Computed values

[DFT-r2SCAN] Mg-doped polar orthorhombic Hf₀.₅Zr₀.₅O₂ (Pca2₁) with Mg on 3.12% of cation sites and charge-compensating vacancies on 1.56% of O sites, film orientation (001), biaxial strain +1%, one Zr₁₆Hf₁₅MgO₆₃ SQS, switching path: uniform, polar ↔ spacer layer swap (remark: not checked against measurements): polarization switching barrier = 29.7 meV per formula unit, ΔE(reversed − initial), same dopant site occupancy = 13.6 meV per formula unit, spontaneous polarization P_s (half the switched charge along c) = 44.5 μC cm⁻²
[RPBE//r2SCAN+rVV10] amorphous SiO2 with 4.1 OH per nm², etch step (*O)2Si(OH)2 + HF(g) + NH3(g) → (*O)SiF(OH)2 + *OH + NH3(g) (HF breaking the Si-O back bond, with NH3 as the proton's relay), at a site where one Si atom starts bonded to O at 1.60, O at 1.63, O at 1.64, O at 1.64 Å, 1.45 nm² cell (remark: not checked against measurements; a better way to the gas may need less; one patch of a glass that a learned potential made; one site of one small amorphous model; the surface is metastable, as it has a lower form): E_des of the gaseous product = 0.32 eV
[PBEsol on HSE06 geometries] ZrSiO₄ in I4₁/amd, V(O)–V(Si) center, -1 charge state, S = 1/2, symmetry close to C1 (remark: this charge is never the stable one): net spin magnetization summed over all O sites = 0.99 electrons, net spin magnetization summed over all Si sites = 0.01 electrons, net spin magnetization summed over all Zr sites = 0.00 electrons
[G0W0@ωB97X-D3(BJ)//ωB97X-D3(BJ)] gaseous [CuCl]2, name: copper monochloride dimer (remark: not checked against measurements): binding energy of occupied level 7 counted down from the HOMO, degenerate levels counted once = 10.6 eV, binding energy of occupied level 8 counted down from the HOMO, degenerate levels counted once = 11.0 eV, binding energy of occupied level 9 counted down from the HOMO, degenerate levels counted once = 12.0 eV, binding energy of occupied level 10 counted down from the HOMO, degenerate levels counted once = 12.1 eV, binding energy of occupied level 11 counted down from the HOMO, degenerate levels counted once = 12.9 eV, binding energy of occupied level 12 counted down from the HOMO, degenerate levels counted once = 13.0 eV